{"formula": "reaction of the SiGe model cluster GeH(SiH3)(OH)-SiH3 with HF2⁻ and NH4⁺ in water that breaks the Ge–Si bond", "case": "3 extra explicit H2O, [preassociated etchant] = 1 M, direct route, no adduct", "xc": "LC-ωPBE-D3(BJ)/SMD//B3LYP-D4", "remark": "this method missed its lab check; ωB97M-V's barriers for Ge and SiGe are far above those from measured etch rates", "Gibbs free energy of activation ΔG‡ at 25 °C for the greatest climb from the reactants or any previously reached minimum [kJ mol⁻¹]": 151.0, "log₁₀(k_TST/s⁻¹) per bond (25 °C, [preassociated etchant] = 1 M)": -13.7}
{"formula": "the aqueous cleavage of the Si-C bond of SiF3-CH2SiH3 (a cluster model of SiC or SiCO) by OH⁻ with N(CH3)4⁺", "case": "3 further explicit waters, etchant at 1 mol/L, its parts already together, associative path", "xc": "r²SCAN-D4/SMD//B3LYP-D4", "remark": "this method missed its lab check", "Gibbs free energy of activation ΔG‡ at 25 °C for the greatest climb from the reactants or any previously reached minimum [kJ mol⁻¹]": 124.2, "log₁₀(k_TST/s⁻¹) per bond (25 °C, [preassociated etchant] = 1 M)": -9.0}